DFT results

We ran r2SCAN on HSE06 geometries on the Zr_Al-Ga_Al associate in wurtzite aluminum nitride (charge 0, spin 1/2, about Cs symmetry, nucleus: Al with 4 N at 1.87 to 1.92 Å, 3.0 Å from the atom with the most spin) (remark: the isotropic part lacks core polarization) and found that its isotropic component of the aluminum-27 hyperfine interaction is 26.6 MHz and its ²⁷Al dipolar hyperfine coupling b (A_∥ = a_iso + 2b) is 0.47 MHz.